First-principles data

formula  case  functional  remark  log10(k/s⁻¹) for barrier crossing from the adsorbed state at 25 °C  log10(k/s⁻¹) for barrier crossing from the adsorbed state at 250 °C  log10(k/s⁻¹) for barrier crossing from the adsorbed state at 600 °C
α-cristobalite SiO2(101) with 4.9 single silanols per nm²  etch step (*CH2)2(*O)SiF + HF(g) + NH3(g) → (*CH2)2SiF2 + *OH + NH3(g) (HF breaking the Si-O back bond, with NH3 as the proton's relay; CH2 in place of two of the site's O neighbours), 1.63 nm² cell  transition-state theory on HSE06-D3(BJ)//r²SCAN+rVV10  r2SCAN+rVV10 missed its lab check on barriers  -19.2  -6.5  0.2